{"formula": "CoCu2", "sg": "C2/m", "xc": "PBEsol+SOC", "density of states within about 0.2 eV of the Fermi level [states/eV per atom]": 1.002, "largest spin moment on one atom [μB]": 1.539, "largest orbital moment on one atom, in size [μB]": 0.100}
{"formula": "Ga2Al2N3P", "sg": "P3m1", "xc": "HISS", "density of states within about 0.2 eV of the Fermi level [states/eV per atom]": 0.017}
{"formula": "Mo2CuC", "sg": "P63/mmc", "xc": "DFT-PBEsol", "density of states within about 0.2 eV of the Fermi level [states/eV per atom]": 0.515, "shear modulus (Hill average) [GPa]": 103.8, "Young's modulus (Hill average) [GPa]": 269.3, "elastic constant C11 [GPa]": 397.2, "elastic constant C12 [GPa]": 149.6, "elastic constant C13 [GPa]": 160.8}
{"formula": "Ba2Ni2SnSbGe4", "sg": "Amm2", "xc": "HSE03+SOC", "density of states within about 0.2 eV of the Fermi level [states/eV per atom]": 0.314}
{"formula": "TaNb3AsN3", "sg": "Pmm2", "xc": "hybrid DFT (HSE06)", "density of states within about 0.2 eV of the Fermi level [states/eV per atom]": 0.283}
{"formula": "HfSnTe4", "sg": "C2/m", "xc": "DFT-PBEsol", "remark": "doubtful", "density of states within about 0.2 eV of the Fermi level [states/eV per atom]": 0.450}
{"formula": "ordered Cu3Sn0.5Ge0.5", "sg": "P-6m2", "xc": "hybrid DFT (HSE06)", "density of states within about 0.2 eV of the Fermi level [states/eV per atom]": 0.227}
{"formula": "V2MoTe6", "sg": "C2/m", "case": "-2.25% uniaxial strain along [010]", "xc": "DFT (r2SCAN)", "density of states within about 0.2 eV of the Fermi level [states/eV per atom]": 0.386}
{"formula": "ScNiSi", "sg": "P-62m", "case": "on the lattice of ScNiAl", "xc": "DFT (r2SCAN)", "density of states within about 0.2 eV of the Fermi level [states/eV per atom]": 0.350}
{"formula": "TiPt2Se4Te2", "sg": "P-3m1", "case": "-1% uniaxial strain along [11-20]", "xc": "DFT (LDA)", "density of states within about 0.2 eV of the Fermi level [states/eV per atom]": 0.498, "largest spin moment on one atom [μB]": 0.000}
{"formula": "Mo2CuGa", "sg": "Pmmm", "case": "on the lattice of V2CuGa", "xc": "DFT (LDA)", "density of states within about 0.2 eV of the Fermi level [states/eV per atom]": 0.521, "mean Fermi velocity [10⁵ m/s]": 5.545}
{"formula": "CaYZn4", "sg": "F-43m", "xc": "DFT (LDA)", "density of states within about 0.2 eV of the Fermi level [states/eV per atom]": 0.427}
{"formula": "Hf2Si3C4Ge", "sg": "R3m", "case": "at 6 GPa", "xc": "hybrid DFT (HSE06)", "density of states within about 0.2 eV of the Fermi level [states/eV per atom]": 0.239}
{"formula": "Ti3WAl2", "sg": "P-3m1", "xc": "r2SCAN+SOC", "density of states within about 0.2 eV of the Fermi level [states/eV per atom]": 0.372}
{"formula": "MoB2", "sg": "I41/amd", "case": "on the lattice of TaB2", "xc": "DFT-PBEsol", "density of states within about 0.2 eV of the Fermi level [states/eV per atom]": 0.459, "Drude plasma energy (mean over directions) [eV]": 6.698, "Drude plasma energy (in the basal plane) [eV]": 7.323, "Drude plasma energy (along c) [eV]": 5.229, "resistivity times mean free path, ρλ (mean over directions) [10⁻¹⁶ Ω m²]": 6.900, "resistivity times mean free path, ρλ (in the basal plane) [10⁻¹⁶ Ω m²]": 5.903}
{"formula": "Hf4AgGaN2", "sg": "P-6m2", "xc": "OFR2", "density of states within about 0.2 eV of the Fermi level [states/eV per atom]": 0.387}
{"formula": "CeFeGe3", "sg": "I4mm", "xc": "SCAN+rVV10", "remark": "doubtful: the average over energy may be far from the value at the Fermi level itself, and can even change the other way", "density of states within about 0.2 eV of the Fermi level [states/eV per atom]": 0.737}
{"formula": "MgGa2", "sg": "P-62m", "xc": "r2SCAN+SOC", "density of states within about 0.2 eV of the Fermi level [states/eV per atom]": 0.372}
{"formula": "IrPtSi2", "sg": "Pmn21", "xc": "LAK", "density of states within about 0.2 eV of the Fermi level [states/eV per atom]": 0.121}
{"formula": "RuCu2Al", "sg": "F-43m", "xc": "TPSS", "density of states within about 0.2 eV of the Fermi level [states/eV per atom]": 0.377, "mean Fermi velocity [10⁵ m/s]": 4.983}
{"formula": "TaTi3Mo4", "sg": "Pmmm", "xc": "hybrid DFT (HSE06)", "remark": "doubtful", "density of states within about 0.2 eV of the Fermi level [states/eV per atom]": 1.079}
{"formula": "ScZnGa5", "sg": "P4/mmm", "xc": "DFT (r2SCAN)", "density of states within about 0.2 eV of the Fermi level [states/eV per atom]": 0.315}
{"formula": "SrLaAgIn", "sg": "F-43m", "xc": "WC", "density of states within about 0.2 eV of the Fermi level [states/eV per atom]": 0.740, "mean Fermi velocity [10⁵ m/s]": 4.058}
{"formula": "Ca2GaSn", "sg": "P4/mmm", "xc": "DFT (LDA)", "density of states within about 0.2 eV of the Fermi level [states/eV per atom]": 0.394, "mean Fermi velocity [10⁵ m/s]": 7.870}